| compound | system | theory | remark | net Bader charge of the zinc atom in the ground state [e] | atoms-in-molecules (AIM) charge on Zn with the core vacancy present and its charge counted [e] | initial-state Zn 2p3/2 CLS range over like atoms (max − min) [eV] |
|---|---|---|---|---|---|---|
| hydroxylated (0001) slab of wurtzite ZnO (bridging OH: 5.6 nm⁻²) | surface Zn atom (bonded to 4 O; 1.3 Å below the adsorbate-free surface's top heavy atom; one of 2 alike) beside intact adsorbed N2H4, coverage 0.92 per nm² | r2SCAN on r2SCAN+rVV10 geometries | the slab has an unscreened polarization field; a bond of the surface opens | 1.30 | 1.87 | 0.06 |